Calculated properties

formula & space group & case & theory & remark & work function [eV] \\
\hline
Zr3Pt3ZnAl2 & - & (010) film, about 12 Å thick ({10-10} on the underlying hexagonal axes), with Ni for the outermost Pt & HISS+SOC & - & 3.86 \\
monoclinic calcium zinc germanide (Ca$_3$Zn$_2$Ge$_4$) & C2/m, no. 12 & (010) face, 6.3 Å thick film & r²SCAN+D3(BJ) & - & 3.71 \\
tetragonal intermetallic V$_2$Sn (100) surface & I4/mmm, no. 139 & 8.1 Å thick film & mBEEF & - & 3.90 \\
TaPt8 & I4/mmm & (001) surface, 3.9 Å film & r²SCAN+SOC & - & 5.53 \\
HfTaS2Se2 & C2/m & sheet, 4 layers & DFT (LDA) & - & 5.32 \\
hexagonal magnesium palladium aluminum germanide (Mg$_3$PdAl$_3$Ge$_2$) & P$\bar{6}$2m, no. 189 & (10$\bar{1}$0) face, 5.8 Å thick film & WC & - & 4.17 \\
orthorhombic intermetallic La$_5$YIn$_6$ (010) surface & Immm, no. 71 & 7.7 Å thick film & DFT-r2SCAN & - & 3.65 \\
tetragonal intermetallic Mg$_2$PdSn$_2$ (001) surface & I4$_1$/amd, no. 141 & 9.8 Å thick film & DFT-HSE06 & doubtful & 4.01 \\
tetragonal intermetallic BaPd$_2$InAl (100) surface & P4/nmm, no. 129 & 9.1 Å thick film & r²SCAN+rVV10 & - & 3.38 \\
tetragonal intermetallic Nb$_5$In (110) surface & P4/mmm, no. 123 & 9.6 Å thick film & BEEF-vdW & - & 4.71 \\
hexagonal titanium copper germanide (Ti$_3$Cu$_4$Ge$_2$) & P$\bar{6}$2m, no. 189 & (10$\bar{1}$0) face, 5.3 Å thick film & DFT-HSE06 & - & 3.72 \\
monoclinic La$_3$NTeSe (010) surface & P2$_1$/m, no. 11 & 8.4 Å thick film & r²SCAN+SOC & - & 2.81 \\